DFT results

compound & case & theory & remark & result \\
\hline
near-interface As-Ga3 dangling bond for HfO$_2$ on GaAs(110) & 1.2 Å into the GaAs from interface 2, the lower (110) face of GaAs against HfO2, total charge 0, reaction: As• + HF → As-F + H & HSE06 & one path at one site in one model; the dangling bond's spin starts on another atom; the released atom ends up bonded, not free; an end point may not be fully relaxed; the path dips below its start; the reactants have a lower arrangement; not checked against measurements & E$_{IS}$ relative to neutral DB + HF(g) 0.38 eV \\
three-coordinate Ge site (all three neighbors Si) close to the interface in SiO$_2$-covered unstrained Si$_{0.75}$Ge$_{0.25}$(001) & 0.5 Å into the Si0.75Ge0.25 from interface 2, total charge 0, reaction: Ge• + HF → Ge-F + H & HSE06 & one path at one site in one model; the released atom ends up bonded, not free; not checked against measurements & E$_{IS}$ relative to neutral DB + HF(g) 0.02 eV; transition-state energy relative to the isolated neutral dangling bond and gas-phase HF 1.34 eV \\
Ge3≡Ge• dangling bond near the SiO$_2$/Ge(001) interface & 1.1 Å into the Ge from interface 2, total charge 0, reaction: Ge• + HF → Ge-F + H & HSE06 & one path at one site in one model; not checked against measurements & E$_{IS}$ relative to neutral DB + HF(g) -0.30 eV; ΔE$_{FS}$ vs. DB⁰ + HF(g) 1.57 eV; energy of the separated products relative to the separated reactants 1.57 eV \\